We ran r2SCAN on Sc₃AuIn₂ [P4/mmm] and found that its mean density of states in a window of roughly ±0.4 eV centred on E_F is 0.797 states/eV per atom.
We ran r2SCAN on the V(Cu)⁰ defect in AgCu₂Zn₃ [P4/mmm] (24-atom supercell) and found that its mean radial displacement of the defect's first coordination shell (positive outward) is -0.051 Å and its maximum change in position of a host atom is 0.102 Å.
When TaMn₂Cr₃ [Amm2] is calculated with HSE06, the calculated band gap is 0.00 eV.
We ran PET-OMat-S (machine-learned potential) on HfTa₂NbN₄ [P3m1] (remark: without LO-TO splitting) and found that its highest-frequency Γ mode without LO–TO splitting is 648 cm⁻¹.
We ran r²SCAN+rVV10 on Nb substituting for W (site 2 of 3) in W3MoSe3Te5 [Cm] (1 in 6) (remark: doubtful: the moment doesn't fit the electron count, so bands are partly filled on this k-mesh) and found that its calculated widest band gap in the vicinity of the Fermi level is 0.555 eV and its calculated energy gap between occupied and unoccupied states is 0.000 eV.
We ran HISS on the In₂MnZr₂S₆ (010) surface [C2/m] (5.4 Å thick layer) (remark: not the ground state) and found that its highest spin magnetic moment among all atomic sites is 4.242 Bohr magnetons.
When HgZnSeTe [Pmn21] is calculated with PET-OMat-S (machine-learned potential), the volume is 29.7 Å³ per atom.
We ran BEEF-vdW on the V(W)⁰ defect in Ti₂WCu [P4/mmm] (32-site supercell, all Δμ = 0 relative to the elemental phases) (remark: doubtful: it includes the strain energy of another functional's geometry) and found that its formation energy E_f is 1.83 eV.
We ran r2SCAN on the V(La)⁰ defect in La₂ZrRh₄Sb₃ [P-4m2] (30-site supercell, all Δμ = 0 relative to the elemental phases) and found that its formation energy E_f is 3.89 eV.
When Cs₄Mg₂Pb₂AsP₃ [Fmm2] is calculated with r2SCAN, the mean density of states in a window of roughly ±0.4 eV centred on E_F is 0.192 states/eV per atom and the E_mix (ref. Cs₂MgPbP₂ and Cs₂MgPbAs₂, both P-4m2) is -0.010 meV atom⁻¹.
We ran r2SCAN on the Hᵢ⁰ defect in Sr₃Si₅ [P31m] (24-site supercell, all Δμ = 0 relative to the elemental phases) and found that its formation energy E_f is 0.11 eV.
We ran PBEsol+D3 on the ordered ZnS₀.₈Te₀.₂ (100) surface [I-4] (4.3 Å thick layer) and found that its electron affinity is 3.39 eV.
When As substituting for Si (site 3 of 3) in 5H-CaAlSi [P-6m2] (1 in 20) is calculated with r2SCAN (remark: doubtful), the substitutional energy is -0.61 eV.
When Cd₈S₃O₂SeTe₂ [Pmm2] is calculated with HSE06, the calculated band gap is 0.00 eV.
We ran r2SCAN on the In(Ga)⁰ defect in InGaAl₂N₄ [Amm2] (32-atom supercell) and found that its mean radial displacement of the defect's first coordination shell (positive outward) is 0.150 Å and its maximum change in position of a host atom is 0.157 Å.
We ran PBEsol on Ba substituting for Sr (site 2 of 2) in Sr3ScTa2O9 [P-3m1] (1 in 6) and found that its mean density of states in a window of roughly ±0.4 eV centred on E_F is 0.183 states/eV per atom.
When Ti2Co2NiSi4 [P-3m1] is calculated with HSE06, the mean density of states in a window of roughly ±0.4 eV centred on E_F is 0.326 states/eV per atom.
We ran PET-OMat-S (machine-learned potential) on Mg substituting for In in HfAu2In [Fm-3m] (1 in 8) and found that its substitutional energy is -0.99 eV.
We ran PBEsol on CoCu2Al8 [C2/m] and found that its formation energy per atom is -0.17 eV atom⁻¹.
When TiFeTe [F-43m] is calculated with HISS, the calculated widest band gap in the vicinity of the Fermi level is 1.967 eV and the calculated energy gap between occupied and unoccupied states is 1.967 eV.
When the Pb(Al) defect (8-fold site) in HfNi₄Al₃ [R-3m] (substitution level 1/12) is calculated with r2SCAN, the a is 4.196 Å, the unit cell dimension c is 20.73 Å, the average of the 8 shortest interatomic distances from the doping site is 2.665 Å and the atomic volume change ΔΩ/Ω_0 is 2.666 %.
When LaRu₂AlInB [P4mm] is calculated with r2SCAN, the volume is 17.7 Å³ per atom.
When Rb9BaCu2Sb4 [Cm] (close pair) is calculated with HSE12 (remark: doubtful: the moment doesn't fit the electron count, so bands are partly filled on this k-mesh), the calculated widest band gap in the vicinity of the Fermi level is 1.452 eV, the calculated energy gap between occupied and unoccupied states is 0.000 eV, the total spin moment per cell is 1.5 Bohr magnetons and the highest spin magnetic moment among all atomic sites is 0.280 Bohr magnetons.
When the Hg(In) defect in YTl₂InBr₆ [R3] (substitution level 1/4) is calculated with r2SCAN (remark: doubtful: a missing or small moment may come from starting with too little spin, or none), the substitutional energy is 1.45 eV.
We ran PET-OMAD-S (machine-learned potential) on the C(N) defect (3-fold site) in hexagonal ditungsten trinitride (substitution level 1/24) (remark: doubtful: it includes the strain energy of another functional's geometry) and found that its substitutional energy is 2.44 eV.
When the Co(Fe) defect in Fe₂AlSi [P4/mmm] (substitution level 1/16) is calculated with SOGGA, the mean density of states in a window of roughly ±0.4 eV centred on E_F is 0.814 states/eV per atom.
We ran HSE06 on the VRh (100) surface [Cmmm] (17.3 Å thick layer) and found that its mean density of states in a window of roughly ±0.2 eV centred on E_F is 0.517 states/eV per atom.
We ran r2SCAN on the Sc₃MnC₃ (001) surface [Cmcm] (7.0 Å thick layer) and found that its workfunction is 3.60 eV.
We ran HSE06 on Sc₄SbS₄ [C2/m] and found that its formation energy per atom is -1.88 eV atom⁻¹.
We ran PBEsol on KCuSi₂ [P4/mmm] and found that its volume is 39.4 Å³ per atom.
We ran TM on a (001) film of YZn3 (about 10 Å thick) and found that its workfunction is 3.31 eV.
When the Al(In) defect in Bi2Te3-type indium(III) telluride (substitution level 1/14) is calculated with rVV10, the a is 4.367 Å, the unit cell dimension c is 29.01 Å, the average of the 6 shortest interatomic distances from the doping site is 2.909 Å and the atomic volume change ΔΩ/Ω_0 is -0.808 %.